First-principles data

Zn-Si co-doped wurtzite Al$_{0.75}$Sc$_{0.25}$N with 8.33% Zn and 8.33% Si on the cation sites, σ = 0, monodomain, single SQS configuration, Al$_{28}$Sc$_{12}$Si$_{4}$Zn$_{4}$N$_{48}$ | r2SCAN (remark: the same calculation in r2SCAN+rVV10 missed its lab check) | piezoelectric constant d33 12.5 pm/V | piezoelectric constant d31 -4.7 pm/V | piezoelectric constant d15 -2.9 pm/V | piezoelectric constant d33,f of a clamped film (along c) 7.98 pm/V